We ran HSE06 hybrid DFT on orthorhombic Ba2 P2 Zn1 [Ibam] and found that its calculated smallest valence-to-conduction band separation at the same k-point is 1.43 eV and its calculated electronic band gap E_g with SOC included is 1.26 eV.